DFT results

pristine β-Ga2O3(010), Si atom (in H5Si2; bonded to 3 H and Si) of reacted Si2H6 (split into H5Si2 (on O) and H (on Ga)), coverage 0.73 per nm²; r²SCAN ΔSCF on r²SCAN+rVV10 geometries (remark: its lab check passed, but had no case like this; the surface is metastable, as it has a lower form; other products may be lower); core-level Si 2p3/2 binding energy (from the vacuum level of the adsorbate-free surface, calibrated to one measured line) 106.83 eV
Mo (space group Im-3m, #229), cleavage fracture on a (100) plane decorated with Ge_Mo substitutional defects, 2.52 Ge per nm² or 1 per 4 primitive cells of the plane, neutral cell, cut between atomic planes 1.58 Å apart; r²SCAN (remark: not checked against measurements; r2SCAN probably overstates the clean faces' magnetism); change in the rigid work of separation per Ge atom (from the pure crystal's) -2.23 eV; peak traction (in rigid separation) 39.1 GPa; relative change in the peak traction (from the pure crystal's) -8.8 %
diamond cubic Si (space group Fd-3m, #227), Pd interstitial, neutral; PBEsol (partly with r²SCAN force constants) + T-matrix and Boltzmann transport (remark: the same calculation in r2SCAN missed its lab check; rough, as an atom is too loosely held to be harmonic); lattice thermal conductivity at 300 K (1e17 defects/cm³) 130 W/(m K); lattice thermal conductivity at 300 K (1e18 defects/cm³) 125 W/(m K); lattice thermal conductivity at 300 K (1e19 defects/cm³) 103 W/(m K); lattice thermal conductivity at 300 K (1e20 defects/cm³) 51.0 W/(m K); lattice thermal conductivity at 300 K (1e21 defects/cm³) 14.6 W/(m K)
gas-phase oxidative addition MoCp2 + N2H4 → Mo(NH2)2Cp2; ωB97X-D3(BJ); reaction entropy at 298 K and 1 bar -189.3 J/(mol K); zero-point contribution to the reaction enthalpy 7.2 kJ/mol